Q: What does RPBE//r2SCAN+rVV10 give for the reaction InCH3(g) → InCH3* (adsorption of a growth species) on clean (110) surface of InP (lateral cell area of 1.47 nm²) (remark: not checked against measurements)?
A: The energy of adsorption (negative when energetically favourable) is -1.14 eV.